Simulation summary

According to r2SCAN meta-GGA, a Ga atom (bonded to 4 O at 1.84 to 1.86 Å) in amorphous gallium zinc oxide with an atomic Ga:Zn ratio of 5:1 (defect-free, melt-quenched sample 7) (remark: such values missed their lab check; a learned potential made the glass) has a quadrupole coupling C_Q of ⁷¹Ga of -18.6 MHz and a field-gradient asymmetry η of 0.22.